First-principles data

- gaseous Mo(C2H4)⁺, sextet, cation of: (ethylene)molybdenum: r2SCAN-D4//ωB97X-D3(BJ) quartet-state electronic energy with respect to the sextet state 0.57 eV
- the reaction Al(CH3CH(CH2)CH3)2(CH3O)* → Al(CH3CH(CH2)CH3)2* + CH3O* on Al-terminated Al3Ta(110): r2SCAN+rVV10//rev-vdW-DF2 (remark: the same calculation in rev-vdW-DF2 missed its lab check) transition-state energy relative to the gas-phase reactant -1.66 eV
- bare Cu(111), reaction Ru(tmm)(CO)3 → Ru(tmm)(CO)2* + CO* (Ru(tmm)(CO)3 = tricarbonyl(trimethylenemethane)ruthenium) at a full inhibitor layer of pivalic acid (bound by tBuCOOH → C5H9O2* + ½ H2; 3.4 per nm²), 1.48 nm² cell: r2SCAN+rVV10 (remark: not checked against measurements; the inhibitors move aside, over an unknown barrier) reaction energy before product desorption, relative to the separated reactants 0.56 eV
- amorphous SiO2 with 4.1 OH/nm², reaction O-H* + MoCl5 → O-MoCl4* + HCl, surface cell area 1.45 nm², p = 10 Pa: transition-state theory on rev-vdW-DF2//r2SCAN+rVV10 (remark: not checked against measurements; one patch of a glass that a learned potential made; the slab has a lower form) Arrhenius activation energy for desorption of the gaseous product at 250 °C 0.23 eV, log10 of the desorption rate constant of the gaseous product in s⁻¹ at 250 °C 12.4
- Al2O3/In0.5Ga0.5As(110) stack, Al atom (bonded to 4 O at 1.72 to 1.80 Å; 1.5 Å into the amorphous Al2O3 from the interface) in a stack: PBEsol ΔSCF on HSE06 geometries (remark: atoms' shifts narrowly missed their lab check; one small model of the interface; the alloy is an ordered stand-in; the frozen core made Al's shifts 12% off in test molecules) Al 2p binding energy shift relative to the average inside the amorphous Al2O3 -0.69 eV, initial-state shift ΔEB of the Al 2p level relative to its mean in the interior of the amorphous Al2O3 -0.39 eV, final-state screening component of the Al 2p XPS shift from the mean line in the bulk-like region of the amorphous Al2O3 -0.30 eV
- CF2(ads) on TiN(111) with NH termination, one NH on every next nitrogen lattice site, associative (non-dissociative) adsorption at 1.08 nm⁻²: RPA@PBEsol//r2SCAN+rVV10 (remark: not checked against measurements; an idealized termination; at best metastable, as a reacted form is lower in r2SCAN+rVV10) adsorption energy (negative if bound) -1.03 eV
- gaseous Rh(MeCp)2, name: bis(methylcyclopentadienyl)rhodium: PBE0-D3(BJ)//ωB97X-D3(BJ) (remark: not checked against measurements; a ground state's spin is unsure) electron affinity (adiabatic) 0.09 eV, E(neutral) − E(anion) at the anion's equilibrium geometry 0.83 eV
- amorphous InGaZnO4 of low density (5.24 g/cm³), 13 O atoms (those within 4 Å of the defect) at an O vacancy holding one H (charge -1; as H on metal; the missing O was bonded to 1 In, 1 Ga and 1 Zn; nearest metals Zn at 1.5 Å, Ga at 1.9 Å, In at 2.2 Å, Zn at 2.7 Å and In at 3.1 Å): DFT-r2SCAN (remark: not checked against measurements; a learned potential made the glass; metals trap two of the electrons, and in HSE06 such forms are almost never as stable as charge +1; without the cell's charged background, about 0.2 eV higher per unit of positive charge) mean O 1s binding energy shift in the initial-state approximation, relative to the same atoms without the defect -0.22 eV